Computed values

Crystal & System & Method & Remark & Reacting Si-Cl distance at the transition state [Å] & Reacting Hf-N distance at the transition state [Å] & Reacting Si-N distance at the transition state [Å] & Reacting Hf-Cl distance at the transition state [Å] \\
\hline
amorphous Si3N4 with 4.3 NH2 and 4.3 NH per nm² & reaction N-[C2H6ClSi]* + HfCl4 → N-HfCl3* + [C2H6ClSi]Cl at a full inhibitor layer of dichlorodimethylsilane (bound by SiMe2Cl2 + H* → SiC2H6Cl* + HCl; 2.6 per nm²), 1.16 nm² cell & r2SCAN+rVV10 & one patch of a glass that a learned potential made; the slab has a lower form & 2.25 & 2.15 & 2.52 & 2.52 \\